Calculated properties

| Formula | Symmetry | Case | Theory | Result |
|---|---|---|---|---|
| WMoAgLaO8 | I-4 | - | HSE12s | calculated band gap Eg 4.4 eV |
| Ti2ZrHf5N4 | P1 | neutral hafnium monovacancy (site 4 of 4), 36-atom cell, from the pure elements | PET-OMAD-S (machine-learned potential) | E_form 3.7 eV |
| ScMg4Se5 | I4/mmm | (100) face, 5.8 Å film | GGA-PBEsol | work function 3.5 eV |
| Co2Te2ClBr | Pmm2 | isolated sheet, 2 layers | HSE | calculated band gap Eg 0.0 eV |